transition-state theory on ωB97M-V//r2SCAN+rVV10 predicts that the reaction O-H* + Mo(NtBu)2(NMe2)2 → O-Mo(NtBu)2(NMe2)* + HNMe2 (Mo(NtBu)2(NMe2)2 = bis(tert-butylimido)bis(dimethylamido)molybdenum) at a full inhibitor layer of (dimethylamino)trimethylsilane (bound by SiMe3(NMe2) + H* → SiC3H9* + C2H7N; 2.8 per nm²), less one molecule per cell, on amorphous SiO₂ film surface with an areal OH density of 4.1/nm² (1.45 nm² periodic slab, gas held at 10 Pa) (remark: not checked against measurements; one patch of a glass that a learned potential made; the slab has a lower form; with estimated vibrations) has a log10 of the site-normalized net reaction rate in s⁻¹ at 150 °C, with competing channels neglected of 3.2, a log10 of the site-normalized net reaction rate in s⁻¹ at 250 °C, with competing channels neglected of 1.8 and a log10 of the site-normalized net reaction rate in s⁻¹ at 350 °C, with competing channels neglected of 0.8.

a collision-limit estimate on ωB97M(2)//PBE0-D3(BJ) with Lindemann falloff gives the gas-phase reaction SiCl3F → SiCl2F + Cl (remark: not checked against measurements) a log10 of the upper-bound first-order rate constant (s⁻¹) at 300 °C under 100 Pa of N₂ of -26.1.

B2GP-PLYP-D3(BJ)//ωB97X-D3(BJ) gives the CF₂CHO + F⁺ + 2e⁻ channel in the electron ionization of gas-phase CF₃CHO (parent molecule: trifluoroacetaldehyde) (remark: this method's mean absolute error is over its lab check's limit) a thermochemical onset at 0 K of 22.18 eV.

rev-vdW-DF2 predicts that OH on Rh(111) with 9.9 preadsorbed O atoms per nm² (periodic surface cell of 1.01 square nanometres) (remark: the layer rearranges into a higher form than its reference, and a lower one may exist; the search may have missed a lower arrangement of the layer) has a Bader net charge Q_ads of -0.35 e, a work function change upon adsorption, ΔΦ of -0.28 eV and a highest harmonic wavenumber of the adsorbate of 3539 cm^-1.

rev-vdW-DF2 on r2SCAN+rVV10 geometries gives the reaction P-O + NH3 → P-NH2 + H-O of one molecule with one P-O bond in amorphous Si₂₈B₆P₄O₇₅ (BPSG, 3 B : 2 P : 14 Si) (search over bonds of this kind, lowest result) (remark: barely checked against measurements; the glass is a bond-switching model; probably about 0.2 eV too low, to judge by coupled cluster on molecules) a reaction barrier measured from the free molecule and the empty glass of 0.79 eV.

optB88-vdW//r2SCAN+rVV10 predicts that an inhibitor layer of pivalic acid (bound by tBuCOOH → C5H9O2* + ½ H2) on clean Cu(111) (1.48 nm² periodic slab model) (remark: r2SCAN+rVV10 missed its lab check on layers' densities and losses) has a θ_sat, until sites run out or further molecules gain over 0.6 eV less than the first of 3.4 molecules per nm².

ωB97M-V without VV10//ωB97X-D3(BJ) gives gaseous GaHMe (name: hydrido(methyl)gallium) a total dipole moment of 0.68 D.

DD-PBE0 predicts that F on O's site in amorphous In-Ga-Zn oxide (In:Ga:Zn = 2:1:3) (at an O site originally bonded to Zn at 1.89 Å, In at 2.05 Å, In at 2.12 Å) (remark: a learned potential made the glass; not checked against measurements; one site in one model; includes a lasting rearrangement of the glass) has a charge-state transition level (−/+) under the CBM of -0.69 eV.

LAK on r2SCAN geometries gives an O atom (bonded to 3 In and 1 Zn; 3.51 Å from the defect) at interstitial H (charge -1; as a hydroxyl; nearest metals Zn at 2.3 Å, In at 2.5 Å, In at 2.6 Å, In at 2.8 Å and In at 2.8 Å) in amorphous In-Zn-O with In:Zn = 1:1 (remark: such values missed their lab check; a learned potential made the glass; metals trap two of the electrons, and in HSE06 such forms are almost never as stable as charge +1; includes a lasting rearrangement of the glass) a C_Q (e²qQ/h) of ¹⁷O of 1.92 MHz.

r2SCAN-D4/SMD//B3LYP-D4 with 12 explicit outer waters gives the formation of [Fe(C₆H₄NO₂)(H₂O)₄]²⁺ and 2 H₂O from [Fe(H₂O)₆]³⁺ and C₆H₄NO₂⁻ in aqueous solution (ligand, in any protonation state: picolinate) (remark: the same calculation in ωB97M-V/SMD missed its lab check; the method's mean absolute error on like measurements is 1.9 log units) a log₁₀ K_bind (25 °C) of 9.8.

DD-RSH-CAM gives interstitial Al in ZnInGaO4 (R3m) (remark: this charge state isn't settled) a r_min(Al–O), charge state q = +1 of 1.78 Å.

RPBE//rev-vdW-DF2 predicts that the reaction NH* + O* → OH* + N* on Ni(111) has a barrier height from the separately adsorbed reactants of 1.61 eV.

PBEsol predicts that AlTi₃C₂ MAX phase (remark: not checked against measurements) has a dimensionless electron–phonon coupling λ_el-ph of 0.187, a transport e-ph coupling strength in the a direction, λ_tr,a of 0.196, a c-axis transport electron–phonon coupling constant of 0.192 and an ω_log of 37.1 meV.

PBEsol gives planar-constrained hexagonal h-AlN with 16.7% of the cations replaced by Lu (lattice-matched in plane to wurtzite (0001), biaxially strained by +2%, one SQS supercell (Al₄₀Lu₈N₄₈)) (remark: not checked against measurements) a total energy relative to the wurtzite-structure film of 212.2 meV per formula unit.

r2SCAN-D4//PBE0-D3(BJ) gives the gas-phase reaction In(acac)3 → In(acac)2 + acac (acac: acetylacetonato) (remark: not checked against measurements) a DH_298 (bond dissociation enthalpy) of 362.2 kJ mol⁻¹.

optB88-vdW//rev-vdW-DF2 gives Mo(110) slab carrying adsorbed Mo(cyclo[C(CH₂CH₂)CHCHCHCH]) (remark: the same calculation in rev-vdW-DF2 missed its lab check) a formation energy (reference species: Mo(s), CH₄(g), H₂(g)) of 6.10 eV.